Simulation summary

formula & symmetry & system & method & net magnetization [μ_B/atom] \\
\hline
cubic Fe7 Ni1 & Im-3m & -0.8% (111) biaxial strain & GGA-PBE & 2.2 \\
tetragonal Co1 Hf2 Mn1 & I4/mmm & - & RPBE & 0.0 \\
orthorhombic Al10 Gd1 Ru2 & Cmcm & - & PBE+U & 0.0 \\
tetragonal Se5 Ta1 V1 & I4mm & - & GGA-PBE & 0.1 \\
tetragonal As1 Ca1 Mn2 P1 & I4mm & - & TPSS & 0.7 \\
hexagonal Co1 In2 N4 Ti1 & P-6m2 & - & GGA-PBEsol & 0.3 \\
trigonal Co2 W1 & P-3m1 & - & GGA-PBE & 0.8 \\
rhombohedral Bi1 Fe1 La2 O6 & R-3 & -1.6% uniaxial strain parallel to [1-100] & r²SCAN & 0.5 \\